DFT results

Crystal	Space group	Functional	Remark	Alloy formation enthalpy from the P-3m1 parent compounds Li<sub>2</sub>SrO<sub>2</sub> and Li<sub>2</sub>BaO<sub>2</sub> [meV atom⁻¹]
Li<sub>4</sub>BaSrO<sub>4</sub>	C2/m	WC	doubtful: it includes the strain energy of another functional's geometry	12.37